Computed values

Calculations on HfZr2N3 (#139) with PBE (remark: doubtful: it includes the strain energy of another functional's geometry) yield an E_form of -1.8 eV/atom.
Calculations on L12 Ni3Fe (Pm-3m) with PBEsol yield a magnetic moment per atom of 1.2 μ_B/atom. As measured, it has a saturation moment per atom of 1.2 μB (Cu3Au type, ordered, approximate).
Calculations on PbAs2O6 (P-31m) with PBE yield an average volume per atom of 13 A^3/atom.
Calculations on Sr2ScTaO6 (#123) (using the Sr2FeTaO6 cell parameters) with r2SCAN yield a nearest-neighbor distance averaged over all atoms of 2.105 Å and a mean bond length between the Sc site and its 6 nearest neighbours of 2.026 Å.
Calculations on In2GaAlP4 (#115) with HSE06 yield a calculated bandgap of 1.9 eV. When Al0.25Ga0.25In0.5P (alloy, F-43m) is measured, the band gap is 2.25 eV (disordered alloy, at direct-indirect crossover composition).
With PBE, we obtain for ordered AlP0.25As0.75 (#25) an isotropic aggregate V_S of 3.549 km s⁻¹ and a Debye temperature (elastic) of 413.6 K.
Calculations on ordered Ta0.25Nb0.75O2 (#65) ((001) in-plane biaxial strain of +2%) with SevenNet-l3i5 (machine-learned potential) yield an average volume per atom of 12 A^3/atom.
With HSE06+D3(BJ)-ATM, we obtain for HfSiN2O (#9) a calculated bandgap of 5.0 eV.